First-principles data

formula, symmetry, case, method, remark, result, expt.
AgBaBi, P63/mmc, "rubidium incorporated on the barium sublattice, 1 in every 8 substituted", DFT-r2SCAN, -, energy of substitution 1.69 eV, -
Hg3Mg4Se2Te6Zn, Cm, -, PBEsol+D3(BJ), -, orientationally averaged effective hole mass (harmonic average) 0.217 m₀, -
Mo2S6W, Cm, "atomically thin sheet, 1 layer thick", DFT (LDA), -, E_vac − E_VBM 6.14 eV, -
rutile TiO2, P42/mnm, "(001) surface, 8.8 Å film", DFT-r2SCAN, -, surface formation energy 1.34 J m-2, "TiO2 (rutile, P42/mnm): mean surface energy = 2.2 J/m² (anhydrous surface)"
NbO4Ti, Cmmm, -, RPBE, doubtful, density of states within about 0.4 eV of the Fermi energy 0.498 states/eV per atom, -
full-Heusler Co2FeSi, -, "(1 1 0) surface plane, 7.8 Å thick", DFT-r2SCAN, doubtful: it includes the strain energy of another functional's geometry, surface formation energy 2.31 J m-2, -
WC-type VN, P-6m2, "(11-20) surface, 4.1 Å film", PET-OMat-S (machine-learned potential), -, surface formation energy 3.09 J m-2, -
BiLiMg, F-43m, "(1 1 0) surface plane, 11.4 Å thick", DFT-PBEsol, doubtful: the reference from which the result counts may be unsound, surface formation energy 0.39 J m-2, -
ordered MoS1.5Se0.5, P3m1, "phosphorus incorporated on the selenium sublattice, 1 in every 4 substituted", PBE+D3(BJ), -, unit-cell parameter a 3.183 Å; c-axis length 12.01 Å; average of the 3 shortest interatomic distances from the doping site 2.410 Å; relative variation of the volume per atom -1.575 %, -
HfN4Ti2Zr, Pmm2, "neutral zirconium monovacancy, 32-atom simulation cell", DFT-PBEsol, -, average outward relaxation of the first-neighbor shell around the defect 0.058 Å; largest host-atom relaxation distance 0.073 Å, -
Hf2O8TiV, C222, -, DFT-PBEsol, -, maximum local spin moment 0.919 Bohr magnetons, -
PdPtSi2, Pmc21, "(0 1 0) surface plane, 6.1 Å thick", vdW-DF-cx, -, work function φ 4.92 eV, -
RbSbF6, R-3, -, DFT-r2SCAN, -, atomic volume 16.1 Å3/atom, -
AlInO3, P63/mmc, "Ti substituting for Al, 1 in 8", PBE+U, doubtful, net spin magnetic moment per cell 0.450 Bohr magnetons; maximum local spin moment 0.413 Bohr magnetons, -
InP, -, "(110) surface slab, around 8 angstroms thick, outermost phosphorus swapped out for nitrogen", DFT-PBEsol, -, electron affinity 4.64 eV, -
ordered Ga0.5Al0.5P, P3m1, "neutral phosphorus monovacancy (next to 3 Al and 1 Ga), 36-atom simulation cell", DFT-PBE, doubtful, net spin magnetic moment per cell 0.248 Bohr magnetons; maximum local spin moment 0.047 Bohr magnetons, -